{"compound": "clean (100) surface of silicon with p(2×2) ordering of buckled dimers", "system": "Cl atom (in Cl2Nb; bonded to Nb; one of 2 alike) of reacted NbCl5 (split into Cl2Nb (on Si) and 3 × Cl (on Si)), 0.85 nm⁻² coverage", "method": "r2SCAN ΔSCF on r2SCAN+rVV10 geometries", "remark": "its lab check passed, but had no case like this; other products may be lower; less sure, as electrons probably drifted into a level that the hole pulls down", "Cl 2p3/2 binding energy (referenced to the vacuum level of the adsorbate-free surface, calibrated to one measured line) [eV]": 203.80}
{"compound": "clean (110) surface of tungsten", "system": "Cl atom (bonded to Mo, and to W of the surface; one of 2 alike) of intact adsorbed MoCl5, 0.88 nm⁻² coverage", "method": "r2SCAN ΔSCF on r2SCAN+rVV10 geometries", "remark": "its lab check passed, but had no case like this; may be in another magnetic state; at best metastable, as a reacted form is lower", "Cl 2p3/2 core-level binding energy (CLBE, Fermi-level reference, aligned to one measured peak) [eV]": 198.60}
{"compound": "Mo(110)-(2×1)-O (θ = 1/2, 3-fold hollow sites)", "system": "Cl atom (in CH3AlCl; bonded to Al, and to Mo of the surface) of reacted AlMe2Cl (split into CH3AlCl (on Mo and O) and CH3 (on Mo)), 0.89 nm⁻² coverage", "method": "RPBE ΔSCF on r2SCAN+rVV10 geometries", "remark": "its lab check passed, but had no case like this; other products may be lower", "Cl 2p3/2 core-level binding energy (CLBE, Fermi-level reference, aligned to one measured peak) [eV]": 199.33}
{"compound": "Ru(0001), with a quarter layer of O in hcp hollows (2×2)", "system": "Cl atom (bonded to 3 Ru of the surface) of reacted SnCl4 (split into Cl3Sn (on O and Ru) and Cl (on Ru)), coverage 0.99 per nm²", "method": "PBEsol ΔSCF on r2SCAN+rVV10 geometries", "remark": "its lab check passed, but had no case like this; other products may be lower", "Cl 2p3/2 core-level binding energy (CLBE, Fermi-level reference, aligned to one measured peak) [eV]": 198.61}
{"compound": "Ir(111) slab with a p(2×2) array of O adatoms in threefold fcc positions (¼ monolayer)", "system": "Cl atom (in Cl3Si; bonded to Si; one of 2 alike) of reacted SiCl4 (split into Cl3Si (on Ir and O) and Cl (on Ir)), 0.98 nm⁻² coverage", "method": "PBEsol ΔSCF on r2SCAN+rVV10 geometries", "remark": "its lab check passed, but had no case like this; other products may be lower", "Cl 2p3/2 core-level binding energy (CLBE, Fermi-level reference, aligned to one measured peak) [eV]": 199.34}
{"compound": "hydroxylated monoclinic HfO2(-111), with 2.3 terminal OH and 2.3 bridging OH per nm²", "system": "Cl atom (in Cl3Hf; bonded to Hf, and to Hf of the surface; Cl-Hf 2.58 Å, Cl-surface Hf 2.73 Å) of the adsorbed product of the step O-H* + HfCl4 → O-HfCl3* + HCl, coverage 0.76 per nm²", "method": "r2SCAN ΔSCF on r2SCAN+rVV10 geometries", "remark": "its lab check passed, but had no case like this; the product may have lower forms", "Cl 2p3/2 binding energy (referenced to the vacuum level of the adsorbate-free surface, calibrated to one measured line) [eV]": 203.58}
{"compound": "(0001) surface of β-Si₃N₄ with NH₂ and NH coverages of 6.0 and 6.0 nm⁻²", "system": "Cl atom (bonded to Sn; accepting 2 H bonds from N; one of 4 alike) of intact adsorbed SnCl4, 0.67 nm⁻² coverage", "method": "r2SCAN ΔSCF on r2SCAN+rVV10 geometries", "remark": "its lab check passed, but had no case like this", "Cl 2p3/2 binding energy (referenced to the vacuum level of the adsorbate-free surface, calibrated to one measured line) [eV]": 202.75}
{"compound": "fluorinated wurtzite ZnO(10-10), with 11.9 F per nm²", "system": "Cl atom (bonded to 3 Zn of the surface) of reacted MoO2Cl2 (split into ClMoO2 (on F, O and Zn) and Cl (on Zn)), 0.75 nm⁻² coverage", "method": "r2SCAN ΔSCF on r2SCAN+rVV10 geometries", "remark": "its lab check passed, but had no case like this; the surface is metastable, as it has a lower form; other products may be lower", "Cl 2p3/2 binding energy (referenced to the vacuum level of the adsorbate-free surface, calibrated to one measured line) [eV]": 205.97}
{"compound": "bare (110) face of RuAl", "system": "Cl atom (in AlCl2; bonded to Al) of reacted AlCl3 (split into AlCl2 (on Ru) and Cl (on Al and Ru)), 1.00 nm⁻² coverage", "method": "r2SCAN ΔSCF on r2SCAN+rVV10 geometries", "remark": "its lab check passed, but had no case like this; other products may be lower", "Cl 2p3/2 core-level binding energy (CLBE, Fermi-level reference, aligned to one measured peak) [eV]": 198.44}
{"compound": "adsorbate-free (111) surface of CoSi₂ with Si/Co/Si as its top three atomic layers", "system": "Cl atom (in Cl3Ge; bonded to Ge; one of 2 alike) of reacted GeCl4 (split into Cl3Ge (on Co and Si) and Cl (on Co and Si)), 0.91 nm⁻² coverage", "method": "PBEsol ΔSCF on r2SCAN+rVV10 geometries", "remark": "its lab check passed, but had no case like this; other products may be lower", "Cl 2p3/2 core-level binding energy (CLBE, Fermi-level reference, aligned to one measured peak) [eV]": 198.54}
{"compound": "clean In₂O₃(111) (bixbyite, space group Ia-3)", "system": "Cl atom (bonded to 2 In of the surface) of the adsorbed product of the step HfCl4 → HfCl3* + Cl*, 0.56 nm⁻² coverage", "method": "PBEsol ΔSCF on r2SCAN+rVV10 geometries", "remark": "its lab check passed, but had no case like this; the product may have lower forms", "Cl 2p3/2 binding energy (referenced to the vacuum level of the adsorbate-free surface, calibrated to one measured line) [eV]": 203.56}
{"compound": "clean NiSi(010) slab (Miller indices referred to the Pnma cell with b shortest)", "system": "Cl atom (in Cl4W; bonded to W; one of 2 alike) of reacted WCl6 (split into Cl4W (on Ni and Si) and 2 × Cl (on Si)), 0.89 nm⁻² coverage", "method": "RPBE ΔSCF on r2SCAN+rVV10 geometries", "remark": "its lab check passed, but had no case like this; the thin slab distorts; the surface is metastable, as it has a lower form; other products may be lower", "Cl 2p3/2 core-level binding energy (CLBE, Fermi-level reference, aligned to one measured peak) [eV]": 198.06}
{"compound": "α-cristobalite SiO₂ (101) with a trimethylsiloxy grafting density of 2.4 nm⁻² and a surface OH density of 2.4 nm⁻²", "system": "Cl atom (bonded to Hf; accepting an H bond from O; one of 4 alike) of intact adsorbed HfCl4, 0.61 nm⁻² coverage", "method": "PBEsol ΔSCF on r2SCAN+rVV10 geometries", "remark": "its lab check passed, but had no case like this; one of several forms of this termination", "Cl 2p3/2 binding energy (referenced to the vacuum level of the adsorbate-free surface, calibrated to one measured line) [eV]": 204.09}
{"compound": "hydroxylated α-Al₂O₃(0001) surface with 15.3 bridging OH groups per nm²", "system": "Cl atom (bonded to Al; accepting 2 H bonds from O) of intact adsorbed AlMe2Cl, 0.73 nm⁻² coverage", "method": "HSE06 ΔSCF on r2SCAN+rVV10 geometries", "remark": "its lab check passed, but had no case like this", "Cl 2p3/2 binding energy (referenced to the vacuum level of the adsorbate-free surface, calibrated to one measured line) [eV]": 202.69}
{"compound": "bare (001) surface of C54-TiSi₂", "system": "Cl atom (bonded to Si; one of 2 alike) of intact adsorbed SiCl4, 0.64 nm⁻² coverage", "method": "r2SCAN ΔSCF on r2SCAN+rVV10 geometries", "remark": "its lab check passed, but had no case like this; the thin slab distorts; the surface is metastable, as it has a lower form; at best metastable, as a reacted form is lower; a charge-transfer final state, so the main line may lie higher", "Cl 2p3/2 core-level binding energy (CLBE, Fermi-level reference, aligned to one measured peak) [eV]": 201.15}
{"compound": "bare (1̄11) surface of monoclinic ZrO₂", "system": "Cl atom (in Cl2Hf; bonded to Hf) of the adsorbed product of the step HfCl3* → HfCl2* + Cl* (earlier: HfCl4 dissociates at its bond to Cl), 0.75 nm⁻² coverage", "method": "r2SCAN ΔSCF on r2SCAN+rVV10 geometries", "remark": "its lab check passed, but had no case like this; the product may have lower forms", "Cl 2p3/2 binding energy (referenced to the vacuum level of the adsorbate-free surface, calibrated to one measured line) [eV]": 204.00}
{"compound": "amorphous InGaZnO₄ surface at a coverage of 6.9 OH per nm²", "system": "Cl atom (bonded to Si, and to In of the surface) of intact adsorbed Si2Cl6, 0.86 nm⁻² coverage", "method": "r2SCAN ΔSCF on r2SCAN+rVV10 geometries", "remark": "its lab check passed, but had no case like this; one small patch, and a learned potential made the glass; the surface is metastable, as it has a lower form; at best metastable, as a reacted form is lower; a bond of the surface opens", "Cl 2p3/2 binding energy (referenced to the vacuum level of the adsorbate-free surface, calibrated to one measured line) [eV]": 204.68}
{"compound": "bare AlN(10-10)", "system": "Cl atom (bonded to Mo, and to Al of the surface) of intact adsorbed MoO2Cl2, coverage 1.08 per nm²", "method": "PBEsol ΔSCF on r2SCAN+rVV10 geometries", "remark": "its lab check passed, but had no case like this; partly dissociated, with a bond stretched by over 18%; at best metastable, as a reacted form is lower", "Cl 2p3/2 binding energy (referenced to the vacuum level of the adsorbate-free surface, calibrated to one measured line) [eV]": 204.22}